According to r2SCAN+rVV10, Hf2RhIrBi2(112) (No. 115) has an E_vac − E_F of 4.07 eV.
According to r²SCAN, CaPt2Be2(101) (No. 139) has an E_vac − E_F of 2.73 eV.
According to r²SCAN, Mn2FeN3(112) (No. 139) has an E_vac − E_F of 4.01 eV.
According to r²SCAN, Cu7Ge2(30-32) (No. 189) has an E_vac − E_F of 4.54 eV.
According to r²SCAN, the (11-24) surface of θ-Ni2Si (P63/mmc) (no spin) has an E_vac − E_F of 4.93 eV. As measured, Ni2Si (Pnma) has a work function of 4.94 eV.
According to r²SCAN, Ac3C4(111) (No. 65) has an E_vac − E_F of 2.51 eV.
According to r²SCAN, CaRhIr(100) (No. 91) has an E_vac − E_F of 3.61 eV.
At the r²SCAN level, BaIr2P2(001) (No. 139) shows an E_vac − E_F of 1.64 eV.
At the r²SCAN level, tantalum monocarbide(10-10) (No. 194) shows an E_vac − E_F of 3.94 eV. As measured, TaC (Fm-3m) has a work function of 3.8 eV.
At the r2SCAN+rVV10 level, the (21-31) surface of YRu3B2 (P6/mmm) shows an E_vac − E_F of 4.09 eV.
At the r²SCAN level, K2BiIrO6(100) (No. 225) shows an E_vac − E_F of 3.83 eV.
At the r²SCAN level, Hf2TiPt3Zn3(021) (No. 63) shows an E_vac − E_F of 3.91 eV.
According to r²SCAN, Ni3Ge(201) (No. 59) (NSP calculation) has an E_vac − E_F of 4.84 eV.
According to r²SCAN, the (11-2) surface of YIrO5 (C2/c) has an E_vac − E_F of 6.10 eV.
According to r²SCAN, Sc2GeN(21-30) (No. 194) has an E_vac − E_F of 2.90 eV.
According to r2SCAN+rVV10, InGeTe2(101) (No. 14) has an E_vac − E_F of 4.51 eV.
At the r²SCAN level, LiZnGa(10-13) (No. 194) shows an E_vac − E_F of 3.75 eV.
According to PBEsol, iron diantimonide(010) (No. 58) (NSP calculation) has an E_vac − E_F of 4.68 eV.
At the r²SCAN level, BaFe3PtSb12(02-21) (No. 148) (NSP calculation) shows an E_vac − E_F of 4.13 eV.
According to r²SCAN, Mg5In2Ga(101) (No. 140) has an E_vac − E_F of 3.84 eV.
According to r²SCAN, the (331) surface of TaMoRe2 (Fm-3m) has an E_vac − E_F of 4.42 eV.
According to r²SCAN, ZrTi3N3(101) (No. 12) has an E_vac − E_F of 3.34 eV.
According to r²SCAN, Hf3VB8(10-14) (No. 191) has an E_vac − E_F of 4.36 eV.
At the r²SCAN level, the (310) surface of Sc5GeTe4 (I4/m) shows an E_vac − E_F of 3.47 eV.